First-principles data

Crystal & Space group & Case & Method & Remark & Computed band gap [eV] \\
\hline
triclinic Sc$_{4}$Hf$_{3}$Zr$_{3}$Co$_{4}$ & P$\bar{1}$ & - & HSE12 & - & 0.00 \\
tetragonal YbCuSb$_{2}$ & P4/nmm & - & r²SCAN+D4 & 4f levels left out & 0.00 \\
orthorhombic V$_{5}$Pd & Cmmm & - & DFT-PBEsol & - & 0.00 \\
rhombohedral La$_{2}$Y$_{3}$(11$\bar{2}$0) surface & R$\bar{3}$m & 3.6-Å-thick slab & HSE12 & - & 0.00 \\